Simulation summary

Task: estimate the r2SCAN result for Ru2MoGe in P4/mmm.
Answer: Drude plasma energy ħΩ_p 6.13 eV, root-mean-square Fermi velocity 5.75 ×10⁵ m/s, product of resistivity and mean free path 8.09 ×10⁻¹⁶ Ω m², ħω_p,min 4.42 eV, maximum Drude plasma frequency 6.83 eV and electrical resistivity times electron mean free path (ρ·λ) for transport along the best axis 6.70 ×10⁻¹⁶ Ω m²

Task: estimate the r2SCAN result for Sr2NiAgN in #123.
Answer: Drude plasma energy ħΩ_p 3.59 eV, root-mean-square Fermi velocity 4.68 ×10⁵ m/s, product of resistivity and mean free path 19.5 ×10⁻¹⁶ Ω m², ħω_p,min 2.75 eV, maximum Drude plasma frequency 4.84 eV and electrical resistivity times electron mean free path (ρ·λ) for transport along the best axis 11.1 ×10⁻¹⁶ Ω m²

Q: What does r2SCAN give for NiP in #36?
A: The Drude plasma energy ħΩ_p is 2.77 eV, the root-mean-square Fermi velocity is 3.22 ×10⁵ m/s, the product of resistivity and mean free path is 22.6 ×10⁻¹⁶ Ω m², the ħω_p,min is 2.04 eV, the maximum Drude plasma frequency is 3.77 eV and the electrical resistivity times electron mean free path (ρ·λ) for transport along the best axis is 14.0 ×10⁻¹⁶ Ω m².

Q: What does r2SCAN give for Hf2WIn in #123?
A: The Drude plasma energy ħΩ_p is 4.07 eV, the root-mean-square Fermi velocity is 5.19 ×10⁵ m/s, the product of resistivity and mean free path is 16.3 ×10⁻¹⁶ Ω m², the ħω_p,min is 3.67 eV, the maximum Drude plasma frequency is 4.25 eV and the electrical resistivity times electron mean free path (ρ·λ) for transport along the best axis is 15.3 ×10⁻¹⁶ Ω m².

Q: What does r2SCAN give for Pr2InGe2 in #127?
A: The Drude plasma energy ħΩ_p is 3.37 eV, the root-mean-square Fermi velocity is 5.17 ×10⁵ m/s, the product of resistivity and mean free path is 23.1 ×10⁻¹⁶ Ω m², the ħω_p,min is 2.92 eV, the maximum Drude plasma frequency is 4.13 eV and the electrical resistivity times electron mean free path (ρ·λ) for transport along the best axis is 15.2 ×10⁻¹⁶ Ω m².

Task: estimate the r2SCAN result for Pd8Ge2Si in C2/m.
Answer: Drude plasma energy ħΩ_p 4.72 eV, root-mean-square Fermi velocity 6.17 ×10⁵ m/s, product of resistivity and mean free path 14.2 ×10⁻¹⁶ Ω m², ħω_p,min 3.70 eV, maximum Drude plasma frequency 5.63 eV and electrical resistivity times electron mean free path (ρ·λ) for transport along the best axis 10.7 ×10⁻¹⁶ Ω m²

Task: estimate the r2SCAN result for Mg8RuAg2 in C2/m.
Answer: Drude plasma energy ħΩ_p 4.51 eV, root-mean-square Fermi velocity 6.16 ×10⁵ m/s, product of resistivity and mean free path 16.2 ×10⁻¹⁶ Ω m², ħω_p,min 3.14 eV, maximum Drude plasma frequency 5.11 eV and electrical resistivity times electron mean free path (ρ·λ) for transport along the best axis 13.2 ×10⁻¹⁶ Ω m²

Task: estimate the r2SCAN result for Pd8CuAs2 in Cm.
Answer: Drude plasma energy ħΩ_p 3.40 eV, root-mean-square Fermi velocity 3.92 ×10⁵ m/s, product of resistivity and mean free path 17.8 ×10⁻¹⁶ Ω m², ħω_p,min 2.88 eV, maximum Drude plasma frequency 4.12 eV and electrical resistivity times electron mean free path (ρ·λ) for transport along the best axis 12.9 ×10⁻¹⁶ Ω m²